Computed values

At the DFT-r2SCAN level, Li2BaPt3 in No. 191 shows a magnetization M of 0.00 μB per atom.